Hf4SSe7 (Cm), +2.4% biaxial strain in the (100) plane
functional: PBE+D3(BJ)
remark: doubtful
conduction-band effective mass: 0.54 m_0

SrAgSF (P4/nmm)
functional: BLYP
conduction-band effective mass: 0.34 m_0